DFT results

Th<sub>2</sub>O(PO<sub>4</sub>)<sub>2</sub> [Cmce] by r2SCAN meta-GGA → effective mass of electrons 4.20 m0
PdGeTeS<sub>2</sub> [C2/m] by r2SCAN+rVV10 → energy offset between the first and second valence bands 0.16 eV
Rb<sub>2</sub>SmHoSe<sub>4</sub> [P2/m] by HSE06 hybrid DFT (remark: 4f levels left out) → calculated minimum direct energy gap 2.66 eV
Sr2ScZrO6 [C2/m] by r2SCAN meta-GGA → plasma frequency 1.51 eV, rms band velocity at the Fermi level 1.37 ×10⁵ m/s, electrical resistivity times electron MFP 31.8 ×10⁻¹⁶ Ω m², minimum plasma energy ħω_p 1.39 eV, largest intraband plasma frequency 1.59 eV, ρλ along the most favorable axis 29.5 ×10⁻¹⁶ Ω m²
Fe<sub>2</sub>Rh<sub>6</sub>B [Fm-3m] by r2SCAN meta-GGA → volume per atom 13.1 Å3/atom
Nb<sub>2</sub>Co<sub>2</sub>InBi [I-42d] by r2SCAN meta-GGA → band gap pressure coefficient 3.1 meV/GPa, calculated band-gap deformation potential dE_g/d ln V -0.49 eV, calculated change in the smallest direct energy gap per unit volumetric strain -0.48 eV, modulus of hydrostatic compression 156 GPa
Mg<sub>6</sub>CuZn [I4/mmm] by r2SCAN meta-GGA → calculated bandgap 0.00 eV
BaZn<sub>2</sub>Ga<sub>2</sub> [I4/mmm] by r2SCAN meta-GGA → CIE 1976 lightness 78, CIELAB red-green coordinate a* -4, b* (CIELAB color) -2, chroma (C*<sub>ab</sub>) 4